DFT results

Formula & Space group & System & Method & Remark & Result \\
\hline
amorphous 2:3:1 indium-gallium-zinc oxide & - & In atom (bonded to 6 O; 2.96 Å from the defect) at an O vacancy (charge +2; the missing O was bonded to 1 In and 2 Ga; nearest metals Ga at 1.9 Å, Ga at 2.3 Å, In at 2.5 Å, In at 3.0 Å and Ga at 3.2 Å) & LAK on r2SCAN geometries & such values missed their lab check, which had only other elements; a learned potential made the glass & quadrupole coupling C_Q of ¹¹⁵In -186 MHz \\
adsorbed Ni(CO)2 on Al-terminated NiAl(100) & - & - & RPBE//rev-vdW-DF2 & the same calculation in rev-vdW-DF2 missed its lab check & formation energy (against Ni(s), CH4(g), H2O(g) and H2(g)) 2.18 eV \\
amorphous In-Zn-O with In:Zn = 5:1 & - & In atom (bonded to 5 O; 3.39 Å from the defect) at an O vacancy holding one H (charge +1; as H on metal; the missing O was bonded to 3 In and 1 Zn; nearest metals In at 2.1 Å, In at 2.2 Å, In at 2.6 Å, Zn at 3.3 Å and In at 3.4 Å) & DFT-r2SCAN & not checked against measurements; a learned potential made the glass; without the cell's charged background, about 0.2 eV higher per unit of positive charge; with the core hole its sign may differ & initial-state In 1s binding-energy shift (relative to its element's mean in the defect-free film) 0.71 eV; initial-state In 1s binding-energy shift (relative to the same atom without the defect) 0.16 eV \\
rhombohedral lanthanum aluminate & - & Co_i center, in the lowest form on its migration path & DFT-r2SCAN & rough, as the host's stress is far from linear; a rival form or path lies close; depends on the cell's size; not checked against measurements & relaxation volume (charge 0) 12.5 Å³ \\
reaction Ru(CH2CHCHCH2)(PhEt)* → Ru(cyclo[C(CHCH3)CHCHCHCHCH])(CH2CHCHCH2)* + H* on Ru(0001) precovered with 10.1 H per nm² & - & 1.59 nm² cell, PhEt: ethylbenzene & harmonic transition-state theory on rev-vdW-DF2 & this method missed its lab check on clean surfaces' barriers; an adsorbate's ring lies on the surface, and has nearly left its metal; the search may have missed a lower arrangement of the layer; may be too fast, as any rise to the separated fragments isn't counted & log10 of the forward rate constant in s⁻¹ (200 °C) 9.0; log10 of the forward rate constant in s⁻¹ (300 °C) 9.6; log10 of the forward rate constant in s⁻¹ (400 °C) 10.0 \\
α-cristobalite SiO2(101) with 4.9 single silanols per nm² & - & band of the O-H stretch of weakly hydrogen-bonded OH bonded to Si (3 modes per cell) at the reacting site after the step O-SiMe3* + Al2Me6 → O-Al2Me5* + SiMe4 (earlier: SiMe3(NMe2) binds at O-H and loses NMe2 as HNMe2), 1.6 nm² cell & DFT-PBEsol & such values missed their lab check in r2SCAN+rVV10; the product may have lower forms & harmonic wavenumber (intensity-weighted mean) 3525 cm-1 \\
amorphous 2:1:3 indium-gallium-zinc oxide & - & O atom (neighbours Ga at 1.84 Å (which has 4 O), Zn at 1.90 Å (4 O), Ga at 1.97 Å (5 O)), defect-free, quenched sample 5, 1 eV broadening, energy scale calibrated to ZnO's measured peak & r2SCAN with a full core hole & not checked against measurements; a learned potential made the glass & peak cross-section of the O K-edge absorption (1st of 4 peaks) 0.96 Mb; peak cross-section of the O K-edge absorption (2nd of 4 peaks) 0.97 Mb; peak cross-section of the O K-edge absorption (3rd of 4 peaks) 0.67 Mb; peak cross-section of the O K-edge absorption (4th of 4 peaks) 0.48 Mb \\
amorphous Ga-Zn-O with Ga:Zn = 1:5 & - & O atom (bonded to 1 Ga and 3 Zn; 2.68 Å from the defect) at an O vacancy holding two H (charge 0; as two H on metals; the missing O was bonded to 2 Ga and 1 Zn; nearest metals Ga at 1.8 Å, Zn at 2.0 Å, Ga at 2.8 Å, Zn at 3.2 Å and Zn at 3.3 Å) & HSE06 on r2SCAN geometries & such values missed their lab check; a learned potential made the glass; includes a lasting rearrangement of the glass & quadrupole coupling C_Q of ¹⁷O 3.50 MHz \\
CH3 overlayer on Rh(100) & - & 1.16 nm² cell & r2SCAN+rVV10//rev-vdW-DF2 & a forced packing, past saturation & mean adsorption energy per adsorbate (negative if bound) (11.2 per nm²) -1.60 eV \\
corundum (alumina) & - & V_O-Hf_Al pair, charge -2, spin 1/2, about C1 symmetry, nucleus: Al with 5 O at 1.85 to 2.13 Å, 2.59 Å from the atom with the most spin & DFT-HSE06 & the isotropic part lacks core polarization & isotropic ²⁷Al hyperfine coupling a 60.9 MHz; axial ²⁷Al hyperfine coupling b (A∥ = a + 2b) 6.66 MHz \\
wurtzite AlN(0001) film sandwiched between two Pt(111) electrodes under short-circuit boundary conditions & - & 8 cation planes thick, fcc Pt strained to fit the film, single domain, with 1/3 O added for each outermost cation at its top interface, polarized away from the top interface & RPBE on r2SCAN+rVV10 geometries & not checked against measurements; an electrode reconstructed; an interface reacted; an electrode reconstructed in the reference capacitor; includes any change in the interface's reconstruction & energy change from the stoichiometric interface (relative to O2 at 0 K, uncorrected) -2.31 eV per O added \\
HZO & Pc, No. 7 & W_Hf-Al_Zr pair, polar orthorhombic phase, Hf and Zr in alternate (001) planes, charge +2, spin 1/2, about C1 symmetry, nucleus: O with 1 Al at 1.93 Å, 1 Hf at 2.28 Å and 1 Zr at 2.53 Å, with the most spin & r2SCAN on HSE06 geometries & - & quadrupole coupling eQVzz/h of ¹⁷O -11.2 MHz; net spin on the atom (in its Voronoi cell) 0.703 electrons \\